We ran r²SCAN on an Er substitutional on Pb in TiZrPb$_{2}$O$_{6}$ (R3m) (site 3a, first coordination shell 9 × O, average site–O distance 2.77 Å) and found that its Bader charge of the Er atom in charge state +1 is 2.22 e. We ran r²SCAN+rVV10 on an Er substitutional on Ge in Ge$_{4}$Se$_{3}$S (P$\bar{1}$) (chemically ordered alloy, 2i lattice site, coordination shell of 1 S and 2 Se with mean radius 2.53 Å) and found that its Bader charge of the Er atom in charge state +1 is 1.89 e.